CrBr₃ (chromic bromide), freestanding sheet by DFT-PBE → hole conductivity effective mass (directional harmonic mean) 3.465 m₀, largest on-site spin moment 2.776 Bohr magnetons